DFT results

Task: estimate the r²SCAN+D3(BJ)+SOC result for Nb_Hf in HfRhCuZn (F-43m) (1 in every 8 substituted) (remark: doubtful: it includes the strain energy of another functional's geometry).
Answer: ΔE_sub 0.9 eV

Q: What does AM05 give for Al_In in Y6PtIn2 (P-62m) (1 in every 6 substituted) (remark: doubtful: it includes the strain energy of another functional's geometry)?
A: The ΔE_sub is 0.5 eV.

Task: estimate the HSE result for Co substituting for Pt in Fr2PtH2 (I4/mmm) (1 in 5) (remark: doubtful: it includes the strain energy of another functional's geometry).
Answer: ΔE_sub 2.2 eV

Q: What does GGA-PBEsol give for In_Mg (site 1 of 3) in wadsleyite (Mg2SiO4) (1 in every 8 substituted)?
A: The ΔE_sub is 5.6 eV.

Task: estimate the LDA result for Ru_Rh (5-fold site) in HfRh6Si4 (P-6m2) (1 in every 18 substituted) (remark: doubtful: it includes the strain energy of another functional's geometry).
Answer: ΔE_sub 0.6 eV

Q: What does r²SCAN give for Br substituting for Se (site 1 of 2) in YCu2BiO2Se2 (P4mm) (1 in 8) (remark: doubtful: the cell, or its vacuum, may be too small for this result)?
A: The ΔE_sub is 0.8 eV.

Q: What does PET-OMat-S (machine-learned potential) give for Ag substituting for Ti in gamma-TiAl (P4/mmm) (1 in 16)?
A: The ΔE_sub is 1.0 eV.

Q: What does r²SCAN give for Ca_Ti in B11 TiAu (P4/nmm) (1 in every 16 substituted)?
A: The ΔE_sub is 1.6 eV.

Q: What does r²SCAN+SOC give for La_Y in YScCu2O2Se2 (P4mm) (1 in every 4 substituted)?
A: The ΔE_sub is 0.2 eV.

Q: What does SOGGA give for Cl_Se (site 3 of 4) in MgPb2Se3 (P-3m1) (1 in every 18 substituted) (remark: doubtful: it includes the strain energy of another functional's geometry)?
A: The ΔE_sub is -0.3 eV.

Task: estimate the r²SCAN+D3(BJ) result for Ag_Au in LiAuC2 (P-6m2) (1 in every 12 substituted).
Answer: ΔE_sub 0.6 eV

Task: estimate the HSE result for Br substituting for Se (site 1 of 3) in La8As3Se5 (R-3m) (1 in 10).
Answer: ΔE_sub 1.4 eV

Task: estimate the LDA result for Sn_Ir in CsCl-type IrAl (1 in every 16 substituted) (remark: doubtful: it includes the strain energy of another functional's geometry).
Answer: ΔE_sub 4.5 eV

Q: What does PET-OMat-S (machine-learned potential) give for Mg_Zn in Y4CuZn2Ga (R-3m) (1 in every 8 substituted)?
A: The ΔE_sub is 0.6 eV.

Q: What does SOGGA11 give for Ge_P in In4N2PAs (P3m1) (1 in every 4 substituted) (remark: doubtful: it includes the strain energy of another functional's geometry)?
A: The ΔE_sub is 1.2 eV.

Q: What does GGA-PBEsol give for W_Te (4-fold site) in Ga2Te5 (I4/m) (1 in every 20 substituted)?
A: The ΔE_sub is 3.5 eV.

Q: What does HSE give for Cl_O (next to 2 Ca and 3 Ti) in CaTi2O4 (Cmcm) (1 in every 24 substituted)?
A: The ΔE_sub is 4.9 eV.

Q: What does GGA-PBEsol give for Ag substituting for Mg in Cs3MgH5 (I4/mcm) (1 in 4)?
A: The ΔE_sub is 2.2 eV.

Q: What does GGA-PBEsol give for Cu_Rh in Ir3Rh2 (I4/mmm) (1 in every 10 substituted)?
A: The ΔE_sub is 0.5 eV.

Q: What does rVV10 give for Br_S (site 3 of 3) in WMoS3Se (Pmc21) (1 in every 12 substituted)?
A: The ΔE_sub is 1.5 eV.

Task: estimate the PET-OMat-S (machine-learned potential) result for Mo_V in VCr3 (P4/mmm) (1 in every 8 substituted).
Answer: ΔE_sub 0.4 eV

Q: What does GGA-PBEsol give for Li_Ge (site 1 of 2) in Ge (P43212) (1 in every 48 substituted)?
A: The ΔE_sub is 1.0 eV.

Task: estimate the r²SCAN result for Sc_Ti in TiTaAl4 (Cmcm) (1 in every 6 substituted).
Answer: ΔE_sub 0.0 eV

Q: What does r²SCAN+SOC give for Ba substituting for Sr in SrAuAg (Pnma) (1 in 8) (remark: doubtful: it includes the strain energy of another functional's geometry)?
A: The ΔE_sub is 0.1 eV.